Computed values

Crystal	Symmetry	System	Theory	Remark	Electron band mass [mₑ]
ScSb5Te9	P3m1, #156	-	LDA	doubtful: the gap is so narrow that the bands may be inverted	0.15
davemaoite (CaSiO3)	Pm-3m, #221	under uniaxial strain of -4.5% in the [001] direction	PBEsol	-	0.40
RbK4LiAs2	R-3m, #166	-	r2SCAN	-	0.18
Sc2S3	Fddd, #70	-	PBEsol	doubtful	0.41
MgZnC2N4	R-3m	-	WC	-	0.85
AlB4N5	I-4, #82	under uniaxial strain of +3% in the [001] direction	TASK	-	0.39
CCl3F3Pb	C2/m, #12	-	BEEF-vdW	-	1.83
ZnN6	C2, #5	pressurized to 6 GPa	vdW-DF2	-	0.92
Na2HgSiS3Se	Cm, #8	-	BEEF-vdW	-	0.22
Pb5SnS3Te3	P3m1, #156	under uniaxial strain of -2.4% in the [0001] direction	r2SCAN	-	0.27
Sr2Al2O5	Immm, #71	-	LDA	-	0.49
C2HCl5	Pnma, #62	-	rVV10	-	2.02
In2BAl2P5	I-4m2, #119	-	PBEsol	-	0.31
Cs2Sr2STe2	C2/m, #12	-	r2SCAN	-	0.32
SnH8	I-4m2, #119	pressurized to 1 GPa	HSE06+D3	-	0.55
Ag2HfBr5I	I4mm, #107	-	r2SCAN+rVV10	-	0.39